Calculations on a C atom (in C4H10Al; bonded to 2 H, C and Al; C-C 1.54 Å, C-Al 1.96 Å) of the adsorbed product of the step O-H* + AlEt3 → O-AlEt2* + C2H6 on α-cristobalite SiO₂ (101) with silanol number αOH = 4.9 nm⁻² (single silanols) (at a coverage of 0.61/nm²) with r2SCAN on r2SCAN+rVV10 geometries (remark: the product may have lower forms) yield a Q_Bader of C (ground state) of -0.63 e, a q_Bader(C) with the core hole (hole charge included) of -1.30 e and a core-hole-induced increase in the adsorbate's Bader electron count (overestimates CT) of 0.08.